Simulation summary

NbSnS4 (P2/m), sheet, 3 layers thick by RPBE => density of states N(E) averaged over approximately E_F ± 0.2 eV 0.444 states/eV per atom
LiFeP (P4/nmm) by vdW-DF-cx => density of states N(E) averaged over approximately E_F ± 0.4 eV 0.590 states/eV per atom